First-principles data

Calculations on rhombohedral Se3Te4Y8Zn in R-3m, no. 166 with r²SCAN+rVV10 yield an interband ε2 at 0.5 eV of 43, an interband ε2 at 0.75 eV of 25, an interband ε2 at 1 eV of 19, an interband ε2 at 1.25 eV of 16, an interband ε2 at 1.5 eV of 9.4 and an interband ε2 at 2 eV of 5.6.

Calculations on orthorhombic Sr-Ni-Ag compound Sr2Ni2Ag in Immm, no. 71 with r2SCAN yield an interband ε2 at 0.5 eV of 34, an interband ε2 at 0.75 eV of 25, an interband ε2 at 1 eV of 23, an interband ε2 at 1.25 eV of 22, an interband ε2 at 1.5 eV of 19 and an interband ε2 at 2 eV of 15.

With r2SCAN, we obtain for MgV2Rh3 in P4/mmm an interband ε2 at 0.5 eV of 83, an interband ε2 at 0.75 eV of 51, an interband ε2 at 1 eV of 47, an interband ε2 at 1.25 eV of 41, an interband ε2 at 1.5 eV of 37 and an interband ε2 at 2 eV of 28.

Calculations on orthorhombic Mg-Pd-Zn compound Mg2Pd2Zn in Immm, no. 71 with r2SCAN yield an interband ε2 at 3 eV of 8.8 and an interband ε2 at 5 eV of 4.3.

Calculations on tetragonal Pd5SnSe (palladium tin selenide) in P4/mmm, no. 123 with r2SCAN yield an interband ε2 at 3 eV of 8.8 and an interband ε2 at 5 eV of 6.2.

Calculations on MnRhSn in P63/mmc with r2SCAN yield an interband ε2 at 0.5 eV of 20, an interband ε2 at 0.75 eV of 10, an interband ε2 at 1 eV of 9.9, an interband ε2 at 1.25 eV of 13, an interband ε2 at 1.5 eV of 18 and an interband ε2 at 2 eV of 14.

Calculations on trigonal Ac3Al4Si6 (actinium aluminum silicide) in P-3m1, no. 164 with r2SCAN yield an interband ε2 at 3 eV of 16 and an interband ε2 at 5 eV of 9.5.

With r2SCAN, we obtain for hexagonal Zr6PtSe2 (zirconium platinum selenide) in P-62m, no. 189 an interband ε2 at 0.5 eV of 62, an interband ε2 at 0.75 eV of 65, an interband ε2 at 1 eV of 43, an interband ε2 at 1.25 eV of 34, an interband ε2 at 1.5 eV of 37 and an interband ε2 at 2 eV of 25.

Calculations on monoclinic C2F3La6N in C2/m, no. 12 with r2SCAN yield an interband ε2 at 0.5 eV of 29, an interband ε2 at 0.75 eV of 12, an interband ε2 at 1 eV of 17, an interband ε2 at 1.25 eV of 7.7, an interband ε2 at 1.5 eV of 3.4 and an interband ε2 at 2 eV of 3.1.

Calculations on orthorhombic La-Pt compound LaPt in Cmcm, no. 63 with r2SCAN yield an interband ε2 at 0.5 eV of 30, an interband ε2 at 0.75 eV of 18, an interband ε2 at 1 eV of 13, an interband ε2 at 1.25 eV of 9.4, an interband ε2 at 1.5 eV of 7.6 and an interband ε2 at 2 eV of 12.

Calculations on orthorhombic Sr-Cu-Ag compound Sr2Cu2Ag in Immm, no. 71 with r2SCAN yield an interband ε2 at 0.5 eV of 78, an interband ε2 at 0.75 eV of 57, an interband ε2 at 1 eV of 33, an interband ε2 at 1.25 eV of 20, an interband ε2 at 1.5 eV of 14 and an interband ε2 at 2 eV of 8.5.

Calculations on ScCuAuAl in F-43m with r2SCAN yield an interband ε2 at 0.5 eV of 4.5, an interband ε2 at 0.75 eV of 19, an interband ε2 at 1 eV of 23, an interband ε2 at 1.25 eV of 35, an interband ε2 at 1.5 eV of 28 and an interband ε2 at 2 eV of 16.

With r2SCAN, we obtain for Ba2Pt3Si5 in Ibam an interband ε2 at 0.5 eV of 94, an interband ε2 at 0.75 eV of 53, an interband ε2 at 1 eV of 35, an interband ε2 at 1.25 eV of 24, an interband ε2 at 1.5 eV of 16 and an interband ε2 at 2 eV of 14.

With r2SCAN, we obtain for cubic Mg2NOSc6 in Fm-3m, no. 225 an interband ε2 at 0.5 eV of 24, an interband ε2 at 0.75 eV of 23, an interband ε2 at 1 eV of 19, an interband ε2 at 1.25 eV of 22, an interband ε2 at 1.5 eV of 20 and an interband ε2 at 2 eV of 18.

Calculations on Zr2TaCu6 in P6/mmm with r2SCAN yield an interband ε2 at 3 eV of 14 and an interband ε2 at 5 eV of 5.9.

With r2SCAN, we obtain for monoclinic Ti-Cu-Zn compound TiCu6Zn in C2/m, no. 12 an interband ε2 at 0.5 eV of 55, an interband ε2 at 0.75 eV of 46, an interband ε2 at 1 eV of 40, an interband ε2 at 1.25 eV of 39, an interband ε2 at 1.5 eV of 30 and an interband ε2 at 2 eV of 30.

Calculations on monoclinic Ba-Pt-Ag compound Ba4PtAg2 in C2/m, no. 12 with r2SCAN yield an interband ε2 at 3 eV of 3.8 and an interband ε2 at 5 eV of 3.2.

Calculations on tetragonal Sc2NbRu5B2 (scandium niobium ruthenium boride) in P4/mbm, no. 127 with r2SCAN yield an interband ε2 at 0.5 eV of 61, an interband ε2 at 0.75 eV of 49, an interband ε2 at 1 eV of 29, an interband ε2 at 1.25 eV of 19, an interband ε2 at 1.5 eV of 15 and an interband ε2 at 2 eV of 20.

With r2SCAN, we obtain for cubic Y-Mg-Rh compound YMgRh2 in Fm-3m, no. 225 an interband ε2 at 0.5 eV of 6.2, an interband ε2 at 0.75 eV of 48, an interband ε2 at 1 eV of 46, an interband ε2 at 1.25 eV of 35, an interband ε2 at 1.5 eV of 19 and an interband ε2 at 2 eV of 17.

Calculations on monoclinic As2Pd8Si in C2/m, no. 12 with r2SCAN yield an interband ε2 at 0.5 eV of 46, an interband ε2 at 0.75 eV of 33, an interband ε2 at 1 eV of 34, an interband ε2 at 1.25 eV of 29, an interband ε2 at 1.5 eV of 24 and an interband ε2 at 2 eV of 19.

Calculations on tetragonal Ca10Bi4O3 (calcium bismuth oxide) in I4/mmm, no. 139 with r²SCAN+rVV10 yield an interband ε2 at 3 eV of 9.0 and an interband ε2 at 5 eV of 9.6.

With r2SCAN, we obtain for tetragonal LaNiCuSi2 (lanthanum nickel copper silicide) in I-4m2, no. 119 an interband ε2 at 0.5 eV of 31, an interband ε2 at 0.75 eV of 27, an interband ε2 at 1 eV of 14, an interband ε2 at 1.25 eV of 12, an interband ε2 at 1.5 eV of 13 and an interband ε2 at 2 eV of 12.

Calculations on monoclinic Ca2Cu3Ge2 (calcium copper germanide) in C2/m, no. 12 with r2SCAN yield an interband ε2 at 3 eV of 8.2 and an interband ε2 at 5 eV of 6.5.

Calculations on Ti2TaIr3 in Pmma with r2SCAN yield an interband ε2 at 0.5 eV of 64, an interband ε2 at 0.75 eV of 36, an interband ε2 at 1 eV of 35, an interband ε2 at 1.25 eV of 29, an interband ε2 at 1.5 eV of 29 and an interband ε2 at 2 eV of 27.